Computed values

compound	space group	system	theory	remark	result
strontium and hafnium co-doped zinc blende AlN, 4.17 at.% Sr and 4.17 at.% Hf on the cation sublattice	-	stress-free, one quasi-random Al44Sr2Hf2N48 cell	r2SCAN+rVV10	the same calculation in HSE06 missed its lab check	theoretical band gap E_g (counting any defect levels) 2.3 eV
InSb (F-43m) with Sc on 3.12% of the In sites (4.5×10²⁰ cm⁻³)	-	periodic array of neutral dopants, at the undoped r2SCAN+rVV10 lattice, no spin-orbit coupling	TASK on r2SCAN geometries	not checked against measurements	host-band free-carrier count per dopant 0.00
reaction Cu(hfac)(vtms)* → Cu(hfac)* + vtms* on Al-terminated θ-CuAl2(001) precovered with 21.9 Cu per nm²	-	1.83 nm² cell, hfac: hexafluoroacetylacetonate, vtms: vinyltrimethylsilane, SiC5H12	rev-vdW-DF2	this method missed its lab check on clean surfaces' barriers; the surface itself rearranges; counts from the reactant's rearranged layer; the layer is metastable	transition-state energy relative to the gas-phase reactant -1.90 eV
HfN	Fm-3m	Sb migration by the vacancy mechanism, on N's site, paired with a vacancy of N	PBEsol on r2SCAN geometries	not checked against measurements	vacancy–solute binding energy, positive for attraction 0.33 eV
bare W(110)	-	reaction O2 → O* + O* (dissociative adsorption), 1.13 nm² cell	r2SCAN+rVV10	this method missed its lab check on barriers; no saddle was found	E_a (relative to the path's starting point) 0.00 eV
amorphous In-Ga-Zn oxide (In:Ga:Zn = 1:2:1)	-	O atom (bonded to 1 In, 1 Ga and 2 Zn at 1.97 to 2.22 Å), defect-free, quenched sample 8	DFT (r2SCAN)	such values missed their lab check; a learned potential made the glass	oxygen-17 quadrupolar coupling C_Q 2.45 MHz; EFG asymmetry parameter η 0.05
H_i near the SiO2/Al0.25Ga0.75N interface, both polar faces of Al0.25Ga0.75N	-	2.6 Å into the Al0.25Ga0.75N from interface 2, the N face, (000-1), of Al0.25Ga0.75N against SiO2, bonded to 1 N at charge +1, bonded to 3 Al at charge -1	HISS	one site in one model; shallow levels aren't counted; its depth differs with its charge	preferred charge state in the p-type limit (Fermi level at the Al0.25Ga0.75N VBM) 1 e; q(E_F = E_CBM), Al0.25Ga0.75N -1 e
wurtzite AlN	P63mc	Hf on Al's site next to Sc on Al's site, charge -1, spin 1, about Cs symmetry, nucleus: Al with 4 N at 1.88 to 1.90 Å, 5.39 Å from the atom with the most spin, mean of 2 alike	hybrid DFT (HSE06)	the isotropic part lacks core polarization	smallest-magnitude principal component of A(²⁷Al) 4.39 MHz; ²⁷Al principal hyperfine constant A_ii (middle in magnitude) 4.41 MHz; aluminum-27 A-tensor principal value with the largest magnitude 5.35 MHz
pristine Cu(110)	-	ordered monolayer of the carboxylic acid C7H6O2 (R-COOH → RCOO* + ½ H2, R = phenyl)	BEEF-vdW on rev-vdW-DF2 geometries	not checked against measurements; a thicker slab binds a little more weakly; a small difference, which magnifies errors	ΔE per added molecule (3.19 → 3.72 molecules/nm², ΔE < 0 favorable) -3.5 eV; ΔE per added molecule (3.72 → 4.46 molecules/nm², ΔE < 0 favorable) -1.1 eV
substitutional Al at a Si site of the coincidence interface joining Si-terminated NiSi2(111) to Ti-terminated TiN(111)	-	substituting for Si 2.6 Å from the interface plane, one solute atom per 0.88 nm², matched at 7:12 surface cells, rotated by 10.9°, TiN strained by -2.8% and -2.8%	DFT (r2SCAN)	not checked against measurements; an idealized interface, with no sites tried inside the TiN	solute segregation energy, referenced to a substitutional site in bulk NiSi2 (negative values favour segregation) 0.24 eV
short-circuited TiN(111)/Al0.67Sc0.33N(0001)/TiN(111) capacitor with a wurtzite film and Ti-terminated electrodes	-	8 cation planes thick, ordered alloy with zigzag chains of the rarer cation, rock-salt TiN strained to fit the film, abrupt single-domain model, with Ru in place of the metal of the electrode's first plane at its top interface, polarized toward the top interface	RPBE on r2SCAN+rVV10 geometries	not checked against measurements; the electrode is strained by up to 5.6%	shift of the top interface's electron barrier from the unmodified interface's -0.04 eV
bare (0001) β-Si3N4	-	C atom (in C12H9Co2O6; bonded to O and Co; C-O 1.14 Å, C-Co 1.77 Å; one of 3 alike) of reacted dicobalt hexacarbonyl tert-butylacetylene (split into C12H9Co2O6 (on N and Si) and H (on N)), coverage 0.67 per nm²	r2SCAN+rVV10	the surface is metastable, as it has a lower form; other products may be lower	vertical position with respect to the top non-H surface atom prior to adsorption 3.7 angstrom
aqueous [La(C3H2O4)2(H2O)7]⁻	-	tricapped trigonal prismatic, singlet, ligand bound by 2 carboxyl O; ligand, in any protonation state: malonate	B3LYP-D4/C-PCM with no outer waters	-	O–H distance for the bond involving the most positive hydrogen atom 0.970 angstrom; zero-point energy (ZPE) 730.8 kJ/mol; La coordination number 9
bare ZrO2(001) (monoclinic, rearranged, 5.6 O replaced per nm², 2 Br added per O removed)	-	1.07 nm² cell	HSE06//r2SCAN+rVV10	a rebuilt layer, which a real surface needn't reach	valence band maximum of the slab's upper half relative to vacuum -7.67 eV; CBM of the slab's upper half vs. vacuum -4.12 eV
O-atom transfer IrCl(CO)2(g) + N2O(g) → IrOCl(CO)2(g) + N2(g)	-	-	transition-state theory with Eckart tunneling on ωB97M-V//ωB97X-D3(BJ)	this method missed its lab check on rates; part of the path wasn't followed, so the barrier may be higher; needs a change of spin, so may be far slower; strong spin-orbit coupling is left out; a far lower saddle may exist	decadic logarithm of the infinite-pressure rate coefficient in cm³ s⁻¹ molecule⁻¹ for the singlet route at 100 °C -25.3; decadic logarithm of the infinite-pressure rate coefficient in cm³ s⁻¹ molecule⁻¹ for the singlet route at 200 °C -22.7; decadic logarithm of the infinite-pressure rate coefficient in cm³ s⁻¹ molecule⁻¹ for the singlet route at 300 °C -20.9; decadic logarithm of the infinite-pressure rate coefficient in cm³ s⁻¹ molecule⁻¹ for the singlet route at 400 °C -19.7
amorphous In-Ga oxide (In:Ga = 2:1)	-	Ga atom (with a share of the trapped electrons; neighbours O at 1.88, 1.91 and 1.92 Å; nearest metal In at 2.65 Å; 3.42 Å from the defect) at interstitial H (charge -1; as a hydroxyl; nearest metals In at 2.4 Å, Ga at 2.4 Å, In at 2.6 Å, In at 2.6 Å and In at 3.1 Å)	DFT (r2SCAN)	such values missed their lab check; a learned potential made the glass; metals trap two of the electrons, and in HSE06 such forms are almost never as stable as charge +1; includes a lasting rearrangement of the glass	NQCC C_Q for Ga-71 -17.0 MHz; EFG asymmetry parameter η 0.15
ZnO	-	Li dopant on a Zn site next to a Na dopant on a Zn site (Li_Zn–Na_Zn), in its lowest form at each charge	DFT (r2SCAN)	the pair may not be bound; not checked against measurements	algebraically smallest eigenvalue of P_ij, the elastic dipole tensor, in the -2 charge state with E_F at the valence-band edge (positive if the crystal expands) 0.5 eV; middle eigenvalue of the elastic dipole tensor, charge state -2, E_F at the valence band maximum (positive for lattice expansion) 0.9 eV; largest principal value of the elastic dipole tensor in charge state -2 with the Fermi level at the VBM (positive for lattice expansion) 0.9 eV
Ni	#225	unsupported nanowire of diameter 0.99 nm with its axis along [110], made, 18 atoms per repeat, 300 K, current along the wire	RPBE on rescaled PBEsol geometries	not checked against measurements	G_ball (ΔE_F = -0.2 eV) 15.1 G₀; G_ball (ΔE_F = -0.1 eV) 15.0 G₀; G_ball (ΔE_F = +0.1 eV) 14.9 G₀; G_ball (ΔE_F = +0.2 eV) 14.9 G₀
amorphous ternary oxide containing indium and zinc in a mole ratio of 1 to 5	-	O atom (bonded to 4 Zn; 2.50 Å from the defect) at interstitial H (charge -1; as H on metal; nearest metals Zn at 1.7 Å, In at 1.9 Å, Zn at 2.7 Å, Zn at 2.8 Å and Zn at 3.0 Å)	LAK on r2SCAN geometries	such values missed their lab check; a learned potential made the glass; usually not the lowest form at this charge; includes a lasting rearrangement of the glass	oxygen-17 quadrupolar coupling C_Q -1.75 MHz
substitutional N on an O site near the amorphous HfO2/amorphous SiO2 interface	-	1.3 Å into the amorphous HfO2 from interface 1, at a site bonded to 3 Hf	hybrid DFT (HSE06)	one site in one model; a metastable level; this method missed its lab check; includes rebonding	ε_vert(0→-1) − E_VBM(a-HfO2) 3.34 eV; reorganisation energy released in charge state -1 after vertical charge transition from 0 1.38 eV; ε_vert(-1→0) − E_VBM(a-HfO2) 0.58 eV; reorganisation energy released in charge state 0 after vertical charge transition from -1 1.38 eV; 1D configuration coordinate offset ΔQ, charge states 0/-1 9.3 amu^½ Å
the gas-phase protolysis Ga(C2H5)(OH)2 + H2O → Ga(OH)3 + C2H6	-	-	ωB97M-V//ωB97X-D3(BJ)	-	enthalpy of reaction at 298 K -60.7 kJ/mol; reaction free energy ΔG at 100 °C and 1 bar -57.0 kJ/mol; reaction free energy ΔG at 200 °C and 1 bar -56.4 kJ/mol; reaction free energy ΔG at 300 °C and 1 bar -55.8 kJ/mol; reaction free energy ΔG at 400 °C and 1 bar -55.2 kJ/mol
4H-SiC	P63mc	Pt on Si's site, 4H polytype, charge -2, spin 1, on the hexagonal site of Si, about C3v symmetry, nucleus: Si with 4 C at 1.82 to 1.91 Å, 3.1 Å from the atom with the most spin, mean of 3 alike	PBEsol on HSE06 geometries	the ground state is unsure; a mean over unlike nuclei or directions	spin density integrated over the atom's Voronoi cell 0.009 electrons
a-Al2O3-coated a-SiO2	-	O atom (bonded to 3 Al at 1.76 to 1.82 Å; 2.6 Å from the defect's centre; 2.9 Å into the amorphous Al2O3 from the interface) at an O vacancy (charge 0; 5.2 Å into the amorphous Al2O3 from the interface) in a stack	hybrid DFT (HSE06)	one small model of the interface	ground-state intrinsic atomic orbital charge q_IAO of O -0.89 e
ABC-type thermal ALD of Rh on Rh(211) with Rh(EtCp)(chd) (A), O2 (B) and H2 (C)	-	doses: 10 Pa for 2 s then 100 Pa for 10 s then 100 Pa for 10 s, with 5 s purges, chd: 1,3-cyclohexadiene	a mean-field microkinetic model on rev-vdW-DF2 (worse than guessing on published processes)	this model missed its lab check; every site acts as a step edge in the model; the precursor already loosens a ligand as it lands; the model has no sink for the precursor's carbon, so any that stays limits growth; saturation is unsure, as dense layers rebuild the surface; self-limited growth	net Rh GPC at 200 °C 2.8 atoms/nm²; net Rh GPC at 300 °C 1.7 atoms/nm²; net Rh GPC at 400 °C 1.9 atoms/nm²